Computed values

We ran GGA-PBEsol on CSi₉ [I4̄] and found that its transverse elastic wave velocity in the polycrystal is 5.372 km s⁻¹ and its Debye temperature derived from elastic moduli is 681.3 K.
We ran GGA-PBE on Fe₂HfO₆Zn [R3] and found that its transverse elastic wave velocity in the polycrystal is 2.768 km s⁻¹ and its Debye temperature derived from elastic moduli is 416.7 K.
When TaHfW2N4 [Cm] is calculated with PET-MAD-S 1.6 (machine-learned potential), the transverse elastic wave velocity in the polycrystal is 3.519 km s⁻¹ and the Debye temperature derived from elastic moduli is 527.8 K.
We ran GGA-PBEsol on YSc2In2N5 [P-1] and found that its transverse elastic wave velocity in the polycrystal is 4.129 km s⁻¹ and its Debye temperature derived from elastic moduli is 590.5 K.
We ran GGA-PBEsol on CdHgS₃Zn [Imm2] and found that its transverse elastic wave velocity in the polycrystal is 1.904 km s⁻¹ and its Debye temperature derived from elastic moduli is 224.2 K.
We ran optB88-vdW on GaAlSb2 [P-4m2] and found that its transverse elastic wave velocity in the polycrystal is 2.502 km s⁻¹ and its Debye temperature derived from elastic moduli is 265.0 K.
We ran GGA-PBE on Ge₂Si [C2/m] and found that its transverse elastic wave velocity in the polycrystal is 3.480 km s⁻¹ and its Debye temperature derived from elastic moduli is 404.3 K.
We ran GGA-PBEsol on AuTh [Cmcm] and found that its transverse elastic wave velocity in the polycrystal is 1.339 km s⁻¹ and its Debye temperature derived from elastic moduli is 153.9 K.
We ran Vashishta (force field) on WZ InP and found that its transverse elastic wave velocity in the polycrystal is 2.608 km s⁻¹ and its Debye temperature derived from elastic moduli is 293.2 K. In experiments on InP (F-43m), the Debye temperature is 422 K (300 K, calorimetric). In experiments on InP (zincblende, F-43m), the transverse speed of sound is 3.1 km/s (300 K).
We ran PET-MAD-S 1.6 (machine-learned potential) on 4H-Ge and found that its transverse elastic wave velocity in the polycrystal is 2.629 km s⁻¹ and its Debye temperature derived from elastic moduli is 305.4 K. Experiment gives Ge (cubic, Fd-3m) a transverse speed of sound of 3.2 km/s. Experiment gives Ge (diamond structure, Fd-3m) a Debye temperature of 370 K (approximate value).
When Sn2GeSiO8 [C2/m] is calculated with rigid-ion Morse (force field), the transverse elastic wave velocity in the polycrystal is 4.408 km s⁻¹ and the Debye temperature derived from elastic moduli is 670.3 K.
We ran PET-MAD-S 1.6 (machine-learned potential) on AlCTiW [P6̄m2] (P-6m2 order with 0% unlike pairs) and found that its transverse elastic wave velocity in the polycrystal is 3.686 km s⁻¹ and its Debye temperature derived from elastic moduli is 508.5 K.
We ran GGA-PBE on TeZn [P6₄22] and found that its transverse elastic wave velocity in the polycrystal is 2.062 km s⁻¹ and its Debye temperature derived from elastic moduli is 228.9 K. As measured, TeZn (F-43m) has a Debye temperature of 222 K.
When Al₃As₂Sb [P3m1] is calculated with GGA-PBEsol, the transverse elastic wave velocity in the polycrystal is 2.985 km s⁻¹ and the Debye temperature derived from elastic moduli is 338.4 K.
When Al₄AsP₃ [Amm2] is calculated with GGA-PBE, the transverse elastic wave velocity in the polycrystal is 4.122 km s⁻¹ and the Debye temperature derived from elastic moduli is 490.5 K.
When CdHgS₄Zn₂ [Cm] is calculated with GGA-PBEsol, the transverse elastic wave velocity in the polycrystal is 2.074 km s⁻¹ and the Debye temperature derived from elastic moduli is 247.4 K.
We ran r²SCAN on TaW [Cmmm] and found that its transverse elastic wave velocity in the polycrystal is 2.013 km s⁻¹ and its Debye temperature derived from elastic moduli is 263.5 K.
When Mo₃N₄Zr [P6̄m2] (P3m1 order with 6% unlike pairs) is calculated with PET-MAD-S 1.6 (machine-learned potential), the transverse elastic wave velocity in the polycrystal is 4.370 km s⁻¹ and the Debye temperature derived from elastic moduli is 658.7 K.
We ran r²SCAN on Al₃AsSb₂ [Imm2] and found that its transverse elastic wave velocity in the polycrystal is 2.972 km s⁻¹ and its Debye temperature derived from elastic moduli is 327.0 K.
We ran r²SCAN on AsGa₄P₃ [I4̄2m] and found that its transverse elastic wave velocity in the polycrystal is 3.525 km s⁻¹ and its Debye temperature derived from elastic moduli is 422.6 K.
We ran LDA on CsCl-type AlRh and found that its transverse elastic wave velocity in the polycrystal is 3.513 km s⁻¹ and its Debye temperature derived from elastic moduli is 498.4 K.
We ran r²SCAN on CsMnSb [P4/nmm] and found that its transverse elastic wave velocity in the polycrystal is 1.637 km s⁻¹ and its Debye temperature derived from elastic moduli is 165.7 K.
When GeHfO₄ [Cmmm] is calculated with GGA-PBEsol, the transverse elastic wave velocity in the polycrystal is 3.808 km s⁻¹ and the Debye temperature derived from elastic moduli is 569.5 K.
We ran r²SCAN on O₆Pb₂ScTa [Amm2] and found that its transverse elastic wave velocity in the polycrystal is 2.462 km s⁻¹ and its Debye temperature derived from elastic moduli is 341.2 K.